Calculated properties

1. AsGeRu₂Sr (space group #107), neutral vacant arsenic site (VAs), 25 atoms/cell: HSE03 near-Fermi-level density of states (DOS, window half-width ≈ 0.4 eV) 0.384 states/eV per atom
2. NbReS4 (space group P-1): r2SCAN-L near-Fermi-level density of states (DOS, window half-width ≈ 0.4 eV) 0.346 states/eV per atom
3. ScNi2 (space group Fd-3m): WC near-Fermi-level density of states (DOS, window half-width ≈ 0.4 eV) 0.817 states/eV per atom
4. Fe₄Ni₇Pt₃ (space group #123), cobalt replacing iron (CoFe) (site 2 of 2), 25% Co-doped: hybrid DFT (HSE06) (remark: doubtful: it relaxed to a cell whose proportions differ from the given one's by over 8%) near-Fermi-level density of states (DOS, window half-width ≈ 0.4 eV) 0.366 states/eV per atom, spin polarization near the Fermi level -35.10 %, net spin magnetisation per cell 19.18 μB, maximum atom-resolved spin moment 3.423 μB
5. famatinite (Cu₃S₄Sb), mercury replacing copper (HgCu) (site 1 of 2), site fraction 1/12: DFT-PBEsol near-Fermi-level density of states (DOS, window half-width ≈ 0.4 eV) 0.341 states/eV per atom
6. AsCaPt (space group #187): LAK (remark: doubtful) near-Fermi-level density of states (DOS, window half-width ≈ 0.4 eV) 0.386 states/eV per atom
7. L12-ordered CoPt₃, niobium replacing cobalt (NbCo), 11.1% Nb-doped: PBEsol+SOC near-Fermi-level density of states (DOS, window half-width ≈ 0.4 eV) 1.312 states/eV per atom, net spin magnetisation per cell 21.62 μB, maximum atom-resolved spin moment 1.889 μB, largest absolute orbital contribution to an atom's magnetic moment 0.071 μB
8. LaN₂ (space group #139): HSE03 near-Fermi-level density of states (DOS, window half-width ≈ 0.4 eV) 0.495 states/eV per atom